Computed values

monoclinic ordered W0.5Mo0.5O3 (P21, No. 4) was studied in r²SCAN, where its hole mass (harmonic mean over directions) equals 1.650 m_e.
Within r2SCAN+rVV10, monoclinic NbTaK2O6 (C2, No. 5) is found to have a hole mass (harmonic mean over directions) of 1.691 m_e.
Within rSCAN, SrFe2P4O14 (P-1) (+1.5% biaxial strain in the (001) plane) (remark: not the ground state) is found to have a hole mass (harmonic mean over directions) of 1.737 m_e and a largest spin moment on one atom of 4.212 μB.
Within PBE, cubic Ge2HfTiO6 (Fm-3m, No. 225) (remark: doubtful) is found to have a hole mass (harmonic mean over directions) of 1.570 m_e.
orthorhombic Al2GaAsSb2 (Imm2, No. 44) was studied in PBEsol, where its hole mass (harmonic mean over directions) equals 0.119 m_e.
Within PBE+D3, cubic ordered AlSb0.75P0.25 (P-43m, No. 215) (uniaxial [111] strain of +1%) is found to have a hole mass (harmonic mean over directions) of 0.197 m_e, an energy relative to the unstrained cell of 0.726 meV/atom and a uniaxial stress, positive in tension of 1.018 GPa.
tetragonal SnHfPb2O6 (P4/mmm, No. 123) (lattice fixed to that of Pb2TiSnO6) was studied in PBEsol, where its hole mass (harmonic mean over directions) equals 0.449 m_e.
Within PBEsol+D3(BJ), monoclinic GaB2Sb3 (Cc, No. 9) is found to have a hole mass (harmonic mean over directions) of 0.179 m_e.
Within PBEsol+D3(BJ), rhombohedral ordered Ba0.5Sr0.5O (R-3m, No. 166) is found to have a hole mass (harmonic mean over directions) of 1.189 m_e.
Within PBE, monoclinic ordered Cd0.75Zn0.25Se (P21, No. 4) (+1.5% axial strain along [001] at fixed cross-section) is found to have a hole mass (harmonic mean over directions) of 0.198 m_e, an energy relative to the unstrained cell of 1.423 meV/atom and a uniaxial stress, positive in tension of 1.082 GPa.
trigonal SnZrS4 (P-3m1, No. 164) was studied in rev-vdW-DF2, where its hole mass (harmonic mean over directions) equals 0.746 m_e.
trigonal AlGa2In3N6 (P3m1, No. 156) (under +4.5% shear between [11-20] and [1-100]) was studied in PBEsol (remark: doubtful: the differences between the cells may be largely numerical noise or rounding), where its hole mass (harmonic mean over directions) equals 0.207 m_e.
monoclinic WSnO5 (Cc, No. 9) (uniaxial [010] strain of -1%) was studied in AM05 (remark: doubtful), where its hole mass (harmonic mean over directions) equals 8.943 m_e.
Within LDA, trigonal Al3In3PAs5 (P3m1, No. 156) is found to have a hole mass (harmonic mean over directions) of 0.155 m_e.
cubic TiSrO3 (uniaxial [110] strain of -1.2%) was studied in PBE (remark: doubtful), where its hole mass (harmonic mean over directions) equals 1.179 m_e.
orthorhombic Zn3Cd2Se4Te (Imm2, No. 44) (biaxially strained by +1.5% in the (001) plane) was studied in revPBE (remark: doubtful), where its hole mass (harmonic mean over directions) equals 0.206 m_e.
Within rev-vdW-DF2, orthorhombic Ta2O5 (Pmmn, No. 59) (biaxially strained by -2.25% in the (100) plane) is found to have a hole mass (harmonic mean over directions) of 2.002 m_e.
orthorhombic MoW2O9 (Cmmm, No. 65) (biaxially strained by +1.2% in the (001) plane) was studied in PBEsol (remark: doubtful: the gap is so narrow that the bands may be inverted), where its hole mass (harmonic mean over directions) equals 1.868 m_e.
orthorhombic ZrHfS3O (Immm, No. 71) (Imm2 ordering, 57% unlike pairs) was studied in PBE, where its hole mass (harmonic mean over directions) equals 0.382 m_e and its energy relative to the Amm2 order equals 100.3 meV/atom.
Within r²SCAN, SnO2 (C2221) (remark: doubtful) is found to have a hole mass (harmonic mean over directions) of 6.643 m_e.
Within rVV10, trigonal GeBi3SbTe7 (P3m1, No. 156) (-2.25% equibiaxial strain in (0001), other strain components zero) is found to have a hole mass (harmonic mean over directions) of 0.061 m_e, an energy relative to the unstrained cell of 10.33 meV/atom and a mean in-plane stress, positive in tension of -2.253 GPa.
Within PBEsol, diopside (CaMgSi2O6) (C2/c) (-2% biaxial strain in the (001) plane) (remark: doubtful) is found to have a hole mass (harmonic mean over directions) of 3.178 m_e.
cubic SnTiCa2O6 (Fm-3m, No. 225) was studied in PBE (remark: doubtful), where its hole mass (harmonic mean over directions) equals 1.127 m_e.
P2WO8 (Pnnm) was studied in PBE (remark: doubtful), where its hole mass (harmonic mean over directions) equals 4.410 m_e.